Calculated properties

* PbSn3Te4 in Cmmm, (010) surface, ending in Sn2Te2 over PbSnTe2, from the bulk band edges: DFT-HSE06 ionization energy 4.0 eV